DFT results

[HSE06] Hg2Zn4S5Se (#156), Ga substitutional on Hg (site 1 of 2), 1 in 6 (remark: doubtful): energy of substitution = -0.08 eV
[r²SCAN] MgScZr2(110) slab (#25), 7.7 Å film: mean NN distance = 3.062 Å, film thickness (nucleus to nucleus) = 5.255 Å, separation of the closest pair of atoms = 2.985 Å
[rVV10] VSn2PtS8 (#8), 2D sheet, 1 layer: total magnetic moment per atom = 0.08 μ_B/atom
[BEEF-vdW] Ta3Mo5(100) slab (#107), 11.2 Å film: work function φ = 4.71 eV
[r²SCAN] TaW3S2Se6 (#6): density of electronic states g(E) within roughly 0.4 eV on either side of the Fermi level = 0.241 states/eV per atom
[GGA-PBEsol] BaNiGa2(11-20) slab (#166), 10.4 Å film: work function φ = 3.18 eV
[LDA] NbMoN2(11-20) slab (#194), 5.8 Å film (remark: doubtful: it includes the strain energy of another functional's geometry): specific surface energy = 2.96 J/m2
[r²SCAN] WPO5 (#15), N substitutional on O (site 1 of 3), 1 in 20: a-axis length = 7.393 Å, lattice constant b = 7.395 Å, c-axis length = 7.335 Å, average distance from the impurity site to the 2 nearest atoms = 1.826 Å, ΔV_atom/V_atom = -2.902 %
[MACE-MPA-0 (machine-learned potential)] Rb2Cu2TiTe4 (C222), Zn substituting for Cu (site 2 of 2), 1 in 8: energy of substitution = -0.27 eV
[PET-MAD-S 1.6 (machine-learned potential)] MgTl2Cl4 (#12): formation energy per atom = -1.62 eV per atom
[rVV10] Sn3Ge2S5Se5 (#8) (remark: doubtful: the gap is so narrow that the bands may be crossed or inverted): calculated E_gap = 0.10 eV
[r²SCAN] CoNi2Al2, slab model of the (001) surface, about 7 Å thick (on the ordered crystal's own axes), with Ag for the outermost Ni: calculated E_gap = 0.00 eV
[r2SCAN+SOC] Ta2Mo3CrC6 (#156): density of electronic states g(E) within roughly 0.4 eV on either side of the Fermi level = 0.425 states/eV per atom
[revTPSS] Ag2In2Te3S (#5) (remark: doubtful: it includes the strain energy of another functional's geometry): ΔH_mix relative to AgInTe2 (I-42d) and AgInS2 (I-42d) = 12.62 meV per atom
[rev-vdW-DF2] Sc2Co2Zn (Immm): calculated E_gap = 0.00 eV
[HSE06] Ba2CaMgCd2P2As2 (#8) (remark: doubtful: it includes the strain energy of another functional's geometry): ΔH_mix relative to BaCaCdPAs (Cmc21) and BaMgCdPAs (Cmc21) = -1.682 meV per atom
[HSE06] KNaMoO2F4(100) slab (#129), 6.0 Å film: specific surface energy = 0.15 J/m2
[rVV10] Sc5SeS5(010) slab (#2), 16.4 Å film: density of electronic states g(E) within roughly 0.2 eV on either side of the Fermi level = 0.443 states/eV per atom
[N12] PdCu2Ag6 (Immm): volume = 15.7 Å³ per atom
[HSE06] CaZnSi2N4 (#82), neutral Si-site vacancy (site 1 of 2), 40-atom cell, from the pure elements (remark: doubtful: it includes the strain energy of another functional's geometry): formation energy E_f = 9.90 eV
[PET-OMAD-S (machine-learned potential)] Ag3Cu (P4/nmm) (remark: without LO-TO splitting): highest Γ-point phonon frequency = 218 cm^-1
[rVV10] AlGa2Se3 (#2) (remark: doubtful: it relaxed to a cell whose proportions differ from the given one's by over 8%): CBM effective mass = 0.10 m0
[GGA-PBEsol] D019 Fe3Ga(10-10) slab, 8.8 Å film: specific surface energy = 2.03 J/m2
[r²SCAN] L12 Pt3Ag, Re substitutional on Pt, 1 in 24 (remark: doubtful): energy of substitution = 0.71 eV